First-principles data

trigonal Pb4Sn2Se5Te (space group P3m1, #156), external pressure of 8 GPa / DFT-r2SCAN / V/N: 26.1 Å^3/atom
In4BiS3 (space group I4/mmm), at 6 GPa / DFT-r2SCAN / V/N: 22.6 Å^3/atom
InGaSSe (space group Pmn21), +2% biaxial strain in the (001) plane / DFT-r2SCAN / longest S–X distance (X = first-shell neighbor): 2.539 Å / lattice strain perpendicular to the (001) planes: -0.605 %
monoclinic CaMg5AlGa (space group C2/c, #15) / DFT-HSE06 / V/N: 23.7 Å^3/atom
vacancy-ordered double perovskite Rb2SeBr6, uniaxial strain ∥ [111]: -2.4% / DD-r2SCANH / calculated E_g^dir: 3.512 eV
orthorhombic La2PtAu (space group Pmc2_1, #26) / DFT-r2SCAN / formation energy from the elements: -1.10 eV atom⁻¹
MgY2Pd3 (space group P4/mmm) / PET-OMat-S (machine-learned potential) / V/N: 20.0 Å^3/atom
trigonal RbNaPb2P2 (space group P3m1, #156) / DFT (LDA) / CBM effective mass: 0.24 m_e
orthorhombic TaIrCo2 (space group Amm2, #38) / MACE-MPA-0 (machine-learned potential) / bulk modulus B: 272 GPa
Co2Au3In2Bi (space group Pmm2), at 4 GPa / DFT-PBEsol / V/N: 17.8 Å^3/atom
hexagonal UCuSn (space group P6_3/mmc, #194) / DFT-r2SCAN / magnetic moment per atom: 1.01 μB/atom
rhombohedral Sr2PtCd (space group R3m, #160) / PET-MAD-S 1.6 (machine-learned potential) / bulk modulus B: 35 GPa